[r2SCAN+U] Ni5(SeO3)4Br2 (space group P-1): Neel temperature = 27 K, mean field temperature = 48 K, Curie Weiss temperature = -29 K, magnon bandwidth = 16 meV, fastest magnon speed = 2.0 km/s, slowest magnon speed = 0.81 km/s
[r2SCAN+U] ZnNi2TeO6 (space group Pnnm): Neel temperature = 65 K, mean field temperature = 87 K, Curie Weiss temperature = -83 K, magnon bandwidth = 23 meV, fastest magnon speed = 9.5 km/s, slowest magnon speed = 7.0 km/s
[DFT-r2SCAN] K2NaNbOF5 (space group I4mm): Neel temperature = 0.51 K, mean field temperature = 1.2 K, Curie Weiss temperature = -1.2 K, magnon bandwidth = 0.63 meV, fastest magnon speed = 0.41 km/s
[DFT-r2SCAN] Ti3Si (space group Cmcm): Neel temperature = 146 K, mean field temperature = 185 K, Curie Weiss temperature = -99 K, magnon bandwidth = 188 meV, fastest magnon speed = 68 km/s, slowest magnon speed = 44 km/s
[r2SCAN+U+rVV10] K4Mn3Cl10 (space group I4/mmm): Neel temperature = 83 K, mean field temperature = 151 K, Curie Weiss temperature = -179 K, magnon bandwidth = 17 meV, fastest magnon speed = 7.2 km/s
[r2SCAN+U] CaFe2O2(AsO4)2 (space group C2/m): Neel temperature = 15 K, mean field temperature = 113 K, Curie Weiss temperature = 99 K, magnon bandwidth = 36 meV, fastest magnon speed = 0.81 km/s
[r2SCAN+U] Ca2TiMoO6 (space group P-1): Neel temperature = 98 K, mean field temperature = 219 K, Curie Weiss temperature = 120 K, magnon bandwidth = 111 meV, fastest magnon speed = 13 km/s, slowest magnon speed = 3.7 km/s
[r2SCAN+U] Ba2AlMoO6 (space group I4/mmm): Neel temperature = 28 K, mean field temperature = 67 K, Curie Weiss temperature = -67 K, magnon bandwidth = 35 meV, fastest magnon speed = 21 km/s